First-principles data

crystal, space group, functional, volume per atom [Å³ per atom]
Cs2BaPbCl6, P4/mmm, PBE+D3, 40